DFT results

Within transition-state theory on rev-vdW-DF2//r²SCAN+rVV10, the reaction Hf(NO3)4 → Hf(NO3)3* + NO3* at a full inhibitor layer of acetic acid (bound by AcOH + OH* → C2H3O2* + H2O; 6.7 per nm²) on amorphous HfO2 with 6.7 OH per nm² (1.19 nm² cell, gas at 10 Pa) (remark: not checked against measurements; a higher saddle may lie on the way; a surface atom is drawn up, over an unknown barrier; no saddle was found; one patch of a glass that a learned potential made; the products lie above the transition state; with estimated vibrations) is found to have a log10 of the gross forward rate per site in s⁻¹ at 250 °C, not corrected for the reverse reaction of -10.8.